First-principles data

Within DFT-HSE06, Ga2AlInO6 (R3) (remark: doubtful: it includes the strain energy of another functional's geometry) is found to have a formation energy referenced to the R-3 phases of GaAlO3 and GaInO3 of 29.84 meV per atom.
Within DFT-PBEsol, Ga4Al3InO12 (R3, No. 146) (remark: doubtful: it includes the strain energy of another functional's geometry) is found to have a formation energy referenced to the R-3 phases of GaAlO3 and GaInO3 of 31.27 meV per atom.